- amorphous-phase In<sub>2</sub>O<sub>3</sub>, O atom (bonded to 3 In at 2.09 to 2.18 Å), defect-free quenched configuration #5: HSE06 on r2SCAN geometries (remark: such values missed their lab check; a learned potential made the glass) quadrupole coupling C_Q of ¹⁷O 4.05 MHz
- hydroxylated m-ZrO<sub>2</sub>(-111) at a bridging OH coverage of 4.5 nm⁻², O atom (bonded to C, and to Zr of the surface) of intact adsorbed RuCpEt(CO)2, coverage 0.75 × 10¹⁴ cm⁻²: HSE06 ΔSCF on r2SCAN+rVV10 geometries (remark: not checked against measurements) core-level O 1s binding-energy shift (relative to O bonded to C in gaseous RuCpEt(CO)2) -0.29 eV
- cassiterite (tin dioxide), complex formed by niobium substituting for tin and zinc substituting for tin (NbSn–ZnSn), charge 0, spin 1/2, about Cs symmetry, nucleus: Sn with 6 O at 2.05 to 2.07 Å, 4.8 Å from the atom with the most spin, mean of 2 alike: r2SCAN on HSE06 geometries net spin on the atom (in its Voronoi cell) 0.000 electrons
- α-cristobalite SiO2(101) with 4.9 single silanols per nm², reaction O-Mn(C5H5)* + HCOOH → O-Mn(O2CH)* + CpH (co-reactant's ligand exchange; following O-H* + MnCp2 → O-Mn(C5H5)* + CpH; the grafted Mn is bonded to one O and one OH of the surface), 1.63 nm² cell: transition-state theory on r2SCAN+rVV10 (remark: this method missed its lab check on barriers; the products lie above the transition state; the reference surface isn't in its lowest form; the reference surface relaxed to a lower form; the surface rearranged as it relaxed) log10 of the rate constant of crossing the barrier in s⁻¹ (from the adsorbed state, 100 °C) 8.9, log10 of the rate constant of crossing the barrier in s⁻¹ (from the adsorbed state, 200 °C) 9.8, log10 of the rate constant of crossing the barrier in s⁻¹ (from the adsorbed state, 300 °C) 10.4, log10 of the rate constant of crossing the barrier in s⁻¹ (from the adsorbed state, 400 °C) 10.8
- o-hafnium oxide (space group Pca2<sub>1</sub>, #29), complex formed by lanthanum substituting for hafnium and zirconium substituting for hafnium (LaHf–ZrHf), charge 0, spin 1/2, about C1 symmetry, nucleus: Zr with 7 O at 1.98 to 2.31 Å, part of the defect, 3.69 Å from the atom with the most spin: PBEsol on HSE06 geometries (remark: a lower, rearranged state exists; the electron may be partly the host's own) quadrupole coupling eQVzz/h of ⁹¹Zr 29.8 MHz, net spin on the atom (in its Voronoi cell) 0.000 electrons
- amorphous GeS2, one Cl2 molecule, at one cell's bottleneck, centred 1.91 Å from the nearest atom of the undisturbed glass, closest contact Cl to S 3.06 Å, at the transition state: r2SCAN+rVV10 (remark: a learned potential made the glass; for the intact gas, which may also react with the glass) harmonic wavenumber of the guest with the glass held still (highest mode) 520 cm-1, harmonic wavenumber of the guest with the glass held still (2nd highest mode) 150 cm-1, harmonic wavenumber of the guest with the glass held still (3rd highest mode) 120 cm-1, harmonic wavenumber of the guest with the glass held still (4th highest mode) 90 cm-1, harmonic wavenumber of the guest with the glass held still (5th highest mode) 80 cm-1
- Ge dangling-bond defect of the Ge_2O≡Ge type near the interface of GeO<sub>2</sub> on Ge(001), 0.9 Å into the Ge from interface 1, total charge -1, reaction: Ge-H → H in one of that atom's back bonds: r2SCAN + transition-state theory with a kT/h prefactor (remark: one path at one site in one model; a carrier stays in the bands, so the reacting atoms have another charge; not checked against measurements) log10 of the zero-point-corrected forward rate per second (at 125 °C) -3.1, log10 of the zero-point-corrected forward rate per second (at 400 °C) 3.7, log10 of the zero-point-corrected reverse rate per second (at 125 °C) 5.8, log10 of the zero-point-corrected reverse rate per second (at 400 °C) 8.9
- GaAs (space group F-43m), P on As's site at the Ga core of the 90° Shockley partial, Burgers vector 1/6⟨112⟩, line along ⟨110⟩, glide plane (111), core structure: glide set, with the double-period reconstruction, one defect per 16.0 Å of line: DFT (r2SCAN) (remark: this method missed its lab check in Si) binding energy to the dislocation (positive if they attract, Fermi level 0.21 eV above the valence band) 0.14 eV, binding energy to the dislocation (positive if they attract, Fermi level 0.82 eV above the valence band) 0.10 eV